{"formula": "Si(111) with one H on each top Si atom", "case": "etch step (*Si)3SiH + H2O2(g) → (*Si)2SiH(OH) + *Si(OH) (H2O2 breaking the Si-Si back bond), 1.15 nm² supercell", "xc": "rev-vdW-DF2//r²SCAN+rVV10", "remark": "not checked against measurements", "adsorption energy E_ads prior to reaction, with negative values for exothermic adsorption [eV]": -0.17, "reaction energy with the separated reactants as the zero of energy [eV]": -3.22}
{"formula": "α-cristobalite SiO2(101) with 4.9 F per nm²", "case": "ligand transfer F* + Zn(CH3)2 → CH3* + ZnF(CH3), which hands CH3 to a top Si atom (originally bonded to 3 O and 1 F), 1.63 nm² cell", "xc": "ωB97M-V//r²SCAN+rVV10 with a CCSD(T) cluster correction", "remark": "not checked against measurements", "adsorption energy E_ads prior to reaction, with negative values for exothermic adsorption [eV]": -0.36, "reaction energy at infinite separation of both reactants and products [eV]": 0.33, "reaction energy with products still adsorbed, relative to the separated reactants [eV]": -0.16, "product desorption energy [eV]": 0.49}
{"formula": "H-terminated Ge(111) (one H per surface Ge atom)", "case": "etch step (*Ge)3GeF + HF(g) → (*Ge)2GeF2 + *GeH (HF breaking the Ge-Ge back bond), cell area 1.25 nm²", "xc": "RPBE//r²SCAN+rVV10", "remark": "not checked against measurements", "adsorption energy ΔE_ads of the unreacted species (more negative = more strongly bound) [eV]": -0.18, "product energy minus the sum of the isolated reactant energies [eV]": 0.73}
{"formula": "hydroxylated α-Al2O3(0001), with 15.3 bridging OH per nm²", "case": "reaction O-Hf(NEtMe)3* + H2O → O-Hf(NEtMe)2(OH)* + HNEtMe (co-reactant's ligand exchange; following O-H* + Hf(NEtMe)4 → O-Hf(NEtMe)3* + HNEtMe; the grafted Hf is bonded to one O and two OH of the surface), 1.37 nm² cell", "xc": "HSE06-D3(BJ)//r²SCAN+rVV10", "remark": "not checked against measurements", "E_ads of the unreacted molecule (negative = bound) [eV]": -0.62, "E_rxn (separated products vs. separated reactants) [eV]": -0.66, "energy change from the separated reactants to the separated products, at the energetically preferred site found [eV]": -0.76, "energy change from separated reactants to products still adsorbed on the surface [eV]": -1.24, "desorption energy of the gaseous product [eV]": 0.58}
{"formula": "chlorine-passivated Si0.5Ge0.5(100)-2×1 surface with a single Cl bonded to every dimer atom", "case": "etch step (*Ge)(*Si)GeCl2 + Cl2(g) → (*Si)GeCl3 + *GeCl (Cl2 breaking the Ge-Ge back bond; once the site has reacted with 1 Cl2), at the Ge that starts bonded to Cl at 2.18, Cl at 2.27, Si at 2.44 and Ge at 2.52 Å, whose 2.52 Å bond breaks, 1.22 nm² cell", "xc": "rev-vdW-DF2//r²SCAN+rVV10", "remark": "not checked against measurements; includes the strain of a crowded layer; one random arrangement of the alloy", "adsorption energy ΔE_ads of the unreacted species (more negative = more strongly bound) [eV]": -0.01, "product energy minus the sum of the isolated reactant energies [eV]": -1.68}
{"formula": "aminated monoclinic HfO2(001), with 3.8 bridging NH2 and 3.8 bridging OH per nm²", "case": "etch step *Hf + *OH + HF(g) → *Hf-F + H2O(g) (HF turning OH into H2O), 1.06 nm² cell", "xc": "RPBE//r²SCAN+rVV10", "remark": "not checked against measurements; the surface is metastable, as it has a lower form", "adsorption energy E_ads prior to reaction, with negative values for exothermic adsorption [eV]": -0.07}
{"formula": "pristine NiO(100) surface", "case": "etch step *Ni + *OH + HCl(g) → *Ni-Cl + H2O(g) (HCl turning OH into H2O; once the site has reacted with 1 HCl), 1.38 nm² supercell", "xc": "HSE06-D3(BJ)//r²SCAN+rVV10", "remark": "not checked against measurements; no Hubbard U", "adsorption energy E_ads prior to reaction, with negative values for exothermic adsorption [eV]": -0.59, "reaction energy at infinite separation of both reactants and products [eV]": -0.03, "reaction energy with products still adsorbed, relative to the separated reactants [eV]": 0.06, "product desorption energy [eV]": -0.09}